compound & symmetry & system & functional & remark & result \\
\hline
Ge dangling bond backed by Si_2Ge, with added F, in the interface region of SiO$_{2}$ on a strain-relaxed Si$_{0.5}$Ge$_{0.5}$(001) substrate & - & distance from interface 1 into the Si$_{0.5}$Ge$_{0.5}$: 1.4 Å & HSE06 & one site in one model; the site was built around H, so may be tight; a lower structure may be missing; not checked against measurements & F binding energy (positive if bound) relative to interstitial F 8.8 Å into Si$_{0.5}$Ge$_{0.5}$, Fermi level at the Si$_{0.5}$Ge$_{0.5}$ VBM 1.38 eV; F binding energy, interstitial reference 8.8 Å into the Si$_{0.5}$Ge$_{0.5}$ (positive = bound), E$_{F}$ at the Si$_{0.5}$Ge$_{0.5}$ midgap 1.88 eV; energy gained by moving F from an interstitial site 8.8 Å into Si$_{0.5}$Ge$_{0.5}$ to the bound site, E$_{F}$ at the conduction-band edge of Si$_{0.5}$Ge$_{0.5}$ 1.13 eV \\
amorphous indium gallium zinc oxide with an atomic ratio of In:Ga:Zn = 2:1:2 & - & O atom (neighbours Ga at 1.83 Å (which has 4 O), Zn at 1.91 Å (4 O), Zn at 1.97 Å (4 O); 3.27 Å from the defect) at an O vacancy holding one H (charge +1; as H on metal; the missing O was bonded to 1 In, 1 Ga and 1 Zn; nearest metals Ga at 1.7 Å, In at 2.3 Å, Zn at 2.4 Å, In at 3.3 Å and Zn at 3.3 Å) & HSE06 ΔSCF on r2SCAN geometries & not checked against measurements; a learned potential made the glass; without the cell's charged background, about 0.2 eV higher per unit of positive charge & O 1s XPS binding energy shift vs. the mean over O atoms in the defect-free film -0.11 eV \\
low quartz (SiO$_{2}$) & - & carbon-for-silicon substitution complexed with a magnesium-for-silicon substitution, most stable geometry for each charge state & HSE06 & depends on the cell's size; not checked against measurements & relaxation volume in charge state 0 -1.9 Å3; biaxial strain coefficient of the formation energy, (001) plane, tensile strain positive, charge state q = 0 -116 meV/%; minimum ∂E$_{form}$/∂ε over orientations, uniaxial tension along [100] with lateral relaxation, charge state 0 -66 meV/%; strain sensitivity of the defect formation energy under [100] uniaxial tensile stress, signed maximum over orientations (q = 0) -34 meV/% \\
theta-Al$_{2}$O$_{3}$ & - & oxygen vacancy defect, oxygen site having 3 aluminum neighbours, mean distance 1.83 Å, excess of spin-up over spin-down worth 1 μB at charge +1 and 0 μB at charge 0, charge 0 relaxed to a metastable form & r2SCAN & one charge is never the lowest (negative U); this method missed its lab check & (+1/0) thermodynamic transition level above the valence band edge 2.54 eV; (+1/0) thermodynamic transition level below the conduction band edge 3.03 eV \\
diamond cubic Si & Fd-3m & substitutional selenium complexed with interstitial nickel, Q = +1, S = 1/2, point group ~Cs & DD-PBE0 on HSE06 geometries & probably depends on the cell's size & total net spin on nickel atoms 0.08 electrons; total net spin on selenium atoms 0.05 electrons; total net spin on silicon atoms 0.88 electrons \\
initially clean ZrN(100) with 9.5 nm⁻² of N replaced, each by 3 F & - & reaction N(surface) + 3 HF(g) → 3 F(surface) + NH3(g), 0.84 nm² surface cell & r2SCAN+rVV10 & not checked against measurements; a rebuilt layer, which a real surface needn't reach; its electronic state is in doubt & mean energy of reaction for building up this coverage from zero -4.05 eV; mean differential reaction energy over the coverage step from 7.2 per nm² to this coverage -3.84 eV \\
thermal ALD of CoSi2 on Co/Si-terminated CoSi2(110) from Co(CO)3(NO), then SiH2I2 & - & doses: 10 Pa for 2 s then 100 Pa for 10 s, with 5 s purges & a mean-field microkinetic model on optB88-vdW//rev-vdW-DF2 (worse than guessing on published processes) & this model missed its lab check; the model has no sink for the precursor's carbon, so any that stays limits growth; some by-products' volatility is assumed; saturation is unsure, as dense layers rebuild the surface; no growth of CoSi2, with solid Si3N4 favoured; that may be false, as this functional puts deposition too far uphill & net Co GPC at 100 °C 0.00 atoms/nm²; net Si GPC at 100 °C 0.00 atoms/nm²; net Co GPC at 200 °C 0.00 atoms/nm²; net Si GPC at 200 °C 0.00 atoms/nm²; net Co GPC at 300 °C 0.00 atoms/nm²; net Si GPC at 300 °C 0.00 atoms/nm² \\
gaseous IrO(C2H4)(acac) & - & acac: acetylacetonate & ωB97M-V//ωB97X-D3(BJ) & - & ground-state multiplicity 3 \\
a-HfO$_{2}$ functionalized with OH at 6.7 groups/nm² & - & surface Hf atom (bonded to 6 O, and to F of the adsorbate; 1.8 Å below the adsorbate-free surface's top heavy atom) beside intact adsorbed TiF4, adsorbate coverage of 0.84 per nm² & r2SCAN ΔSCF on r2SCAN+rVV10 geometries & its lab check passed, but had no case like this; one small patch, and a learned potential made the glass; partly dissociated, with a bond stretched by over 18%; a bond of the surface opens; less sure for a transition metal in a compound & Hf 4f7/2 relative binding energy (substrate line set to zero) 0.69 eV; initial-state contribution to the substrate-referenced hafnium 4f7/2 binding-energy shift 0.40 eV; Hf 4f7/2 final-state shift vs. the substrate line 0.29 eV \\
zinc-blende ZnS & F-43m & Au on Zn's site, net spin 1 μB at charge 0 and 0 μB at charge -1 & HISS & such values missed their lab check & E$_{em}$ for electron capture at q = 0 (vertical, if radiative) 2.37 eV; Franck-Condon photoionization energy for electron release from charge -1 3.05 eV; vertical optical emission energy, defect to valence band, charge -1 before capture 0.88 eV; vertical absorption energy for exciting a valence band electron to the defect at charge 0 1.55 eV \\
ZnF2(110) with one added ZnF2 unit & - & ligand transfer F* + SiCl2(CH3)2 → Cl* + SiFCl(CH3)2, which hands Cl to the added Zn atom (originally bonded to 5 F), 1.65 nm² cell & transition-state theory on ωB97M-V//r2SCAN+rVV10 & r2SCAN+rVV10 missed its lab check on barriers; the products lie above the transition state & base-10 logarithm of the forward rate constant in s⁻¹ at 150 °C, with the adsorbed state as the initial state 9.4; base-10 logarithm of the forward rate constant in s⁻¹ at 250 °C, with the adsorbed state as the initial state 9.8; base-10 logarithm of the forward rate constant in s⁻¹ at 350 °C, with the adsorbed state as the initial state 10.1 \\
wurtzite GaN & - & arsenic-for-nitrogen substitution complexed with a cadmium-for-gallium substitution, most stable geometry for each charge state & HSE06 & the pair may not be bound; its two charges lie on unlike sites or axes; not checked against measurements & CTL (0/-1) referenced to the valence band edge, cell volume changed hydrostatically by -1.5% 1.617 eV; CTL (0/-1) referenced to the valence band edge, cell volume changed hydrostatically by +1.5% 1.560 eV; defect level E(0/-1) − E$_{v}$, (001) biaxial strain of -2% 1.788 eV; defect level E(0/-1) − E$_{v}$, (001) biaxial strain of +2% 1.286 eV; thermodynamic transition level (0/-1) relative to the valence band maximum, uniaxial stress along [100] giving -1% strain, energetically preferred orientation 1.616 eV; thermodynamic transition level (0/-1) relative to the valence band maximum, uniaxial stress along [100] giving +1% strain, energetically preferred orientation 1.580 eV \\
BN in the cubic F-43m structure with 6.25% of the B atoms replaced by Sn (5.3×10²¹ cm⁻³) & - & non-SOC calculation, ordered array of neutral impurities, host at its undoped r2SCAN lattice constants & r2SCAN & not checked against measurements; the Fermi level is uncertain & Fermi level relative to the conduction band minimum 0.972 eV \\
amorphous phase of InGaZnO$_{4}$ (270 K/ps quench) & - & H atom (of a hydroxyl; nearest O at 1.005 and 1.62 Å; its O has Zn at 2.04 Å (which has 4 O), In at 2.15 Å (5 O), In at 2.28 Å (4 O)) at interstitial H (charge -1; as a hydroxyl; nearest metals In at 2.4 Å, In at 2.6 Å, Zn at 2.6 Å, Zn at 2.8 Å and Ga at 2.9 Å) & LAK on r2SCAN geometries & such values missed their lab check, which had only other elements; a learned potential made the glass; it may ionize in a larger cell; metals trap two of the electrons, and in HSE06 such forms are almost never as stable as charge +1; includes a lasting rearrangement of the glass & NQCC C_Q for ²H 0.179 MHz; η$_{Q}$ 0.09 \\
Al(N(CH3)2)3 adsorbed on Al/Ni-terminated NiAl(110) precovered with 2.4 Me-amd per nm² & - & 1.64 nm² cell, Me-amd: N,N'-dimethylacetamidinate & rev-vdW-DF2 & - & net Bader charge of the adsorbate -0.38 e; work function shift upon adsorption 0.13 eV; top harmonic vibrational frequency of the adsorbed species 3041 cm^-1 \\
the aqueous cleavage of the Si-N bond of Si(NH2)3-NH2 (a cluster model of silicon nitride) by F⁻ & - & 2 further explicit waters, etchant at 1 mol/L, associative path & B3LYP-D4/C-PCM & this method missed its lab check; ωB97M-V's Si-N barriers are far below those from measured etch rates & ΔG at 25 °C from the lower to the upper of the two points defining the ωB97M-V barrier 79.6 kJ mol⁻¹ \\
uncovered (110) face of molybdenum & - & band of the Mo-O stretch of O bonded to C and three Mo (the higher in wavenumber of 2 such; one mode per cell) at the reacting site before the step OMe* → H2C=O* + H* (earlier: OMe is adsorbed alone), cell area 1.1 nm² & PBEsol & not checked against measurements & integrated IR absorption intensity per cell, polarised along the surface normal 0.0 km/mol \\
reaction MoH2Cp2* + H* → MoHCp2* + H2* on Mo/Si-terminated tetragonal MoSi2(110) & - & - & r2SCAN+rVV10//rev-vdW-DF2 & the same calculation in rev-vdW-DF2 missed its lab check & activation energy E$_{a}$ (reference: reactants adsorbed separately) 0.34 eV \\
hexagonal NbN & P-6m2 & interstitial chlorine, lowest-energy site, Cl kicks out N and occupies its site, Cl coordinated by 6 Nb and 9 N, host N displaced off-lattice, Cl referenced to HCl with H$_{2}$ as by-product & r2SCAN+rVV10 on rescaled r2SCAN geometries & not checked against measurements; the small cell strains the interstitial, raising its energy & E$_{sol}$ (no ZPE) 8.93 eV; solution energy E$_{sol}$ with r²SCAN ZPE 8.96 eV \\
complexation of aqueous [TeO(OH)$_{2}$(H$_{2}$O)$_{2}$] by H$_{3}$PO$_{4}$ to form [Te(H$_{2}$PO$_{4}$)(OH)$_{3}$(H$_{2}$O)] with loss of H$_{2}$O & - & ligand, in any protonation state: phosphate & r2SCAN-D4/SMD//B3LYP-D4 with 12 explicit outer waters & not checked against measurements, and ωB97M-V/SMD's mean absolute error on binding constants is 2.5 log units & log K$_{eq}$ at 25 °C -1.7 \\
Pt(001)/P4mm-BaTiO$_{3}$(001)/Pt(001) junction in short circuit & - & 17 cation planes thick, ending in TiO2, fcc Pt strained to fit the film, abrupt single-domain model, with Hf in place of all the outermost cations at its top interface, polarized toward the top interface, reached by spontaneous reversal from the opposite polarity & PBEsol on r2SCAN+rVV10 geometries & not checked against measurements; a band edge may be pinned at the Fermi level; carriers spilled into the film in r2SCAN+rVV10, so barriers and fields reflect a pinned band edge, not the interface in the reference capacitor & shift of the top interface's electron barrier from the stoichiometric interface's (with the stoichiometric capacitor polarized the opposite way) 0.15 eV \\
excess fluorine atom in a-Ti$_{47}$N$_{33}$O$_{20}$ & - & zero-point energy omitted, average of the model structures & r2SCAN & not checked against measurements; a site's energy may be too low, if the glass itself settled; a most stable site has a host atom moved to another place, and a lower one may have been missed; the glass itself settled at a site, which makes this unsure; a cell of the glass isn't fully settled; a learned potential made the glass & solution energy E$_{s}$ per dissolved atom at the energetically preferred site, from F$_{2}$ gas -5.02 eV \\
cubic Y$_{2}$O$_{3}$ & Ia-3 & germanium-for-yttrium substitution, Y site in a shell of 6 O, mean radius 2.28 Å, charge states +1 and 0 with net moments of 0 μB and 1 μB respectively & r2SCAN + one-dimensional multiphonon theory with HSE06 coupling & one charge is never the lowest (negative U); the carrier changes its orbital on the way; one vibration describes it poorly; from an extrapolated curve; near or past the s-wave limit, so it only shows fast capture; such values missed their lab check badly, and real capture can be far faster & σ$_{n}$ (direct multiphonon, 300 K, q = +1) 1.3e-13 cm² \\
uncovered (111) face of gold & - & Cl atom (in Cl4Mo; bonded to Mo; Cl-Mo 2.25 Å) of the adsorbed product of the step MoCl5 → MoCl4* + Cl*, adsorbate coverage of 0.86 per nm² & r2SCAN ΔSCF on r2SCAN+rVV10 geometries & not checked against measurements; the real surface's full reconstruction is left out; the product may have lower forms & Cl 2p3/2 BE shift (after adding the work function of the surface without adsorbates, reference: Cl attached to H in HCl vapor) -4.56 eV; Cl 2p3/2 BE shift, initial-state part (adsorbate-free surface WF added, reference: Cl bonded to H in gas-phase HCl) -0.49 eV; electronic relaxation part of the work-function-corrected chlorine 2p3/2 XPS shift vs. Cl attached to H in HCl vapour (Φ of the adsorbate-free surface added) -4.07 eV \\
the first transition state in the aqueous cleavage of the In-N bond of In(OH)2(H2O)-NHIn(OH)2(H2O) (a cluster model of InN) by H2O2 (keeping its O-O bond) & - & 3 further explicit waters, etchant at 1 mol/L, a path on which the metal first binds the new group; at this point: In-O forms and H transfer & ωB97M-V/SMD//B3LYP-D4 & - & Wiberg index of the scissile In–N bond to the leaving group 0.45; bond order (Wiberg) of the nascent In–O bond 0.24 \\
Si$_{2}$Cl$_{6}$ on Co/Si-terminated CoSi(100) at an EtCp precoverage of 1.9 per nm² & - & surface cell area 1.56 nm² & rev-vdW-DF2 & this method missed its lab check on clean surfaces; an adsorbed state may be short-lived; the clean surface's cell may differ in width & change in adsorption energy relative to the clean surface (positive = weaker binding) 0.30 eV \\
reactant complex (RC) for Ti(CH$_{3}$)Cl$_{3}$ + CH$_{3}$CH(CH$_{3}$)OH → Ti(CH$_{3}$CH(CH$_{3}$)O)(CH$_{3}$)Cl$_{2}$ + HCl (protolysis, gas phase) & - & calculated as a singlet & ωB97X-D3(BJ) & - & Ti–Cl separation for the bond that undergoes scission in the reaction 2.26 Å; Ti-Cl Mayer bond order (bond broken by the reaction) 0.97; H–O separation for the bond that undergoes scission in the reaction 0.97 Å; H-O Mayer bond order (bond broken by the reaction) 0.93; d(Ti–O) for the bond formed by the reaction 2.18 Å; Mayer bond order of the new Ti–O bond made by the reaction 0.30 \\
Zr adatom on free-standing 1H-MoSe$_{2}$ monolayer with a Mo monovacancy & - & at the site with the largest binding energy & r2SCAN+rVV10 & - & vertical distance from the sheet midplane 0.00 Å; atoms-in-molecules (AIM) charge on Zr 1.81 e; Zr magnetic moment (Hirshfeld) 0.20 Bohr magnetons; total magnetic moment 2 Bohr magnetons; shortest Zr-Se distance 2.63 Å; shortest Zr-Mo distance 3.32 Å \\
Ga-Zn-O in the amorphous phase (Ga:Zn at. ratio 2:1) & - & Ga atom (bonded to 4 O; 3.18 Å from the defect) at an O vacancy holding two H (charge +2; as one H on metal and a hydroxyl; the missing O was bonded to 2 Ga and 1 Zn; nearest metals Ga at 1.8 Å, Ga at 1.9 Å, Zn at 3.2 Å, Ga at 3.4 Å and Ga at 3.5 Å) & LAK on r2SCAN geometries & such values missed their lab check; a learned potential made the glass & NQCC C_Q for Ga-71 23.1 MHz \\
anatase-structured TiO$_{2}$–HfO$_{2}$ ordered as a (100) superlattice & - & 3/1 cation-plane stacking, zero stress, P21/m symmetry & r2SCAN+rVV10 & not checked against measurements & ECoN(Hf) 5.9; maximum displacement of hafnium atoms from their ideal sites 0.10 Å; maximum displacement of oxygen atoms from their ideal sites 0.18 Å \\
the gas-phase ion-pair formation e⁻ + MoCl4(OMe) → MoCl4⁻ + OCH3⁺ (rearranged) + e⁻ & - & - & CCSD(T)//ωB97X-D3(BJ) & not checked against measurements; some of this molecule's thresholds have a large triples correction & thermodynamic threshold (T = 0 K) 6.72 eV \\
MgAl$_{2}$O$_{4}$ spinel & Fd-3m & interstitial palladium & G0W0@r2SCAN + r2SCAN relaxation energies & a lower state may be missing; the guest may have taken a host atom's site; less sure for a partly filled d or f shell; an unsure finite-size correction; the host's gap may be too narrow; not converged with the cell's size; not checked against measurements & (+4/+3) thermodynamic transition level above the valence band edge 1.78 eV \\